Computed values

r²SCAN with semicore states predicts that an O atom (bonded to 3 In at 2.09 to 2.12 Å) in amorphous InGaZnO₄ generated with a cooling rate of 3 K/ps (sample 5, generated by quenching, no defect introduced) (remark: such values missed their lab check; a learned potential made the glass) has a ¹⁷O NMR quadrupolar coupling parameter C_Q of 4.53 MHz.